When a Fe<sub>4</sub>ScSi<sub>2</sub>(211) slab (space group Pnnm, No. 58) is calculated with r²SCAN, the surface energy per unit area is 2.12 J/m^2.